Simulation summary

Formula; Case; Functional; Remark; log10 of the forward rate constant in s⁻¹ at 200 °C; log10 of the forward rate constant in s⁻¹ at 300 °C; log10 of the forward rate constant in s⁻¹ at 400 °C; log10 kb (s⁻¹ per site, unit coverages) at 300 °C
the reaction CH3C* → CH2C* + H* on Mo(111); -; harmonic transition-state theory on r²SCAN+rVV10//rev-vdW-DF2; the same calculation in rev-vdW-DF2 missed its lab check on barriers; 10.3; 10.7; 11.0; 6.6
dissociation step N2H4(ad) → 2 NH2(ad) on Ru(0001) initially covered with 2.5 × 10¹⁴ acac per cm²; 1.59 nm² cell, acac: acetylacetonate; harmonic transition-state theory on RPBE//rev-vdW-DF2; -; 8.6; 9.5; 10.1; -2.8